Computed values

r2SCAN+rVV10 run on C15H16IN3O5 (P-1) finished: nearest-neighbour C–I distance = 2.17 Å
DFT (r2SCAN) run on AlNbRh2 (P4/mmm) finished: nearest-neighbour Rh–Al distance = 2.57 Å, nearest-neighbour Rh–Nb distance = 2.79 Å
DFT (r2SCAN) run on Rh5BaSi3 (Cmcm) finished: nearest-neighbour Rh–Si distance = 2.33 Å, nearest-neighbour Ba–Si distance = 3.41 Å
DFT (r2SCAN) run on MgZr3Cu4 (I4/mmm) finished: nearest-neighbour Mg–Cu distance = 2.73 Å, nearest-neighbour Zr–Cu distance = 2.73 Å
DFT (r2SCAN) run on GaRh6Cr (P4/mmm) finished: nearest-neighbour Cr–Rh distance = 2.65 Å, NN Rh–Rh separation = 2.65 Å, nearest-neighbour Rh–Ga distance = 2.68 Å
DFT (r2SCAN) run on SrTa2O11P2 (R-3m) finished: nearest-neighbour P–O distance = 1.50 Å, nearest-neighbour Ta–O distance = 1.88 Å, nearest-neighbour Sr–O distance = 2.73 Å
DFT (r2SCAN) run on Sc7Rh2S2 (Imm2) finished: nearest-neighbour Sc–Rh distance = 2.58 Å, nearest-neighbour Sc–S distance = 2.67 Å
r2SCAN+rVV10 run on Cs3Na2Sb4 (C2/m) finished: NN Sb–Sb separation = 2.80 Å, nearest-neighbour Na–Sb distance = 3.17 Å, nearest-neighbour Cs–Sb distance = 3.79 Å
r2SCAN+U run on NiSr2TeO6 (Fm-3m) finished: nearest-neighbour Te–O distance = 1.91 Å, nearest-neighbour Ni–O distance = 2.05 Å, nearest-neighbour Sr–O distance = 2.80 Å
r2SCAN+rVV10 run on C16H12B2Mn2O6 (P2_1/c) finished: nearest-neighbour H–C distance = 1.08 Å, nearest-neighbour C–O distance = 1.15 Å, nearest-neighbour H–B distance = 1.19 Å, NN C–C separation = 1.41 Å, nearest-neighbour Mn–C distance = 1.77 Å
r2SCAN+U run on BaLa2Cr2O7 (I4/mmm) finished: nearest-neighbour Cr–O distance = 1.97 Å, nearest-neighbour La–O distance = 2.38 Å, nearest-neighbour Ba–O distance = 2.78 Å
DFT (r2SCAN) run on NiNbHfSi2 (C2/m) finished: nearest-neighbour Ni–Si distance = 2.23 Å, nearest-neighbour Hf–Si distance = 2.66 Å, nearest-neighbour Nb–Si distance = 2.66 Å